Computed values

1. C2H4–H bond-breaking step C2H5* → C2H4* + H* on Al-terminated D023-ZrAl3(110): rev-vdW-DF2 C-H distance in the transition state (breaking bond) 1.65 Å, magnitude of the transition state's imaginary frequency (rigid slab) 735 cm-1, net Bader charge on the adsorbate in the transition state -0.80 e, zero-point correction to the forward barrier -0.17 eV
2. reaction TiCpCl3* → Ti(cyclo[CCHCHCHCH])Cl3* + H* on Al-terminated γ-TiAl(110) precovered with 5.8 C2H5 per nm², slab area 1.37 × 10⁻¹⁴ cm² per cell: rev-vdW-DF2 (remark: the surface itself rearranges; may include a further rebuilding of the surface) C-H distance in the transition state (breaking bond) 1.61 Å, magnitude of the transition state's imaginary frequency (rigid slab) 1248 cm-1, net Bader charge on the adsorbate in the transition state -1.20 e, zero-point correction to the forward barrier -0.19 eV